DFT results

When Cl on the Ni site at the CSL interface between Si-terminated NiSi2(111) and Ta-terminated TaN(0001) in the WC structure (one impurity atom per 0.88 nm², near-coincidence match of 7:12 surface cells, in-plane rotation 10.9°, misfit accommodated by straining TaN -1% and -1%) is calculated with DFT-r2SCAN (remark: not checked against measurements; an idealized interface, with no sites tried inside the TaN; the host has moments that may be an artifact; the conductor would break within itself first), the surface segregation energy from a substitutional site in bulk NiSi2 to the TaN fracture surface (negative if favorable) is -7.05 eV.